Computed values

formula, symmetry, case, method, result
TaSnGaO6, "P42nm, No. 102", -, LDA, bulk elastic modulus 229 GPa
Ni6CdZnB4, P6422, -, r2SCAN, calculated Eg 0.00 eV
UY7Tl4Cl28, "P1, No. 1", -, HSE06, calculated Eg 2.54 eV
scandium aluminate, "R-3, No. 148", -, a fit to the RPA's screening (on r²SCAN's bands), range-separation parameter μ 1.48 Å⁻¹
Ag13Ta12N11, P-3m1, -, r2SCAN, average volume per atom 13.4 A^3/atom
Y2O2Te, P-3m1, -, DD-r²SCANH with spin-orbit coupling, calculated Eg 1.62 eV
Hf2ScLaN4, "R-3m, No. 166", (01-18) surface plane, r2SCAN, surface energy γ 1.36 J/m²
Sn3PbO8, "Cmmm, No. 65", -, QSGW, smallest direct gap from quasiparticle self-consistent GW 3.64 eV
Gd3NTe3, Pnma, -, r2SCAN, calculated Eg 0.95 eV
Pt3Bi2Te4, "P-3m1, No. 164", -, r²SCAN+D4, mass per unit volume 10.91 g/cm3; energy relative to competing phases 9 meV per atom; DOS at EF 0.35 per eV per atom
FeBiCl4, "P4/nnc, No. 126", -, r2SCAN, mass per unit volume 3.89 g/cm3; energy relative to competing phases 31 meV per atom; cohesive energy 3.05 eV per atom
WMgLaBaO5N, "P1, No. 1", (112) surface plane, r2SCAN, surface energy γ 1.25 J/m²